DFT results

thermal ALD of Ru on Ru(10-15) from Ru(acac)3, then HCOOH, doses: 10 Pa for 2 s then 100 Pa for 10 s, with 5 s purges, acac: acetylacetonate by a mean-field microkinetic model on r2SCAN+rVV10//rev-vdW-DF2 (worse than guessing on published processes) (remark: this model missed its lab check; every site acts as a step edge in the model; the precursor already loosens a ligand as it lands; the model has no sink for the precursor's carbon, so any that stays limits growth; no sign that the precursor is stable; the window has gaps) → high-temperature end of the ALD window for a scan from 50 to 400 °C 400 °C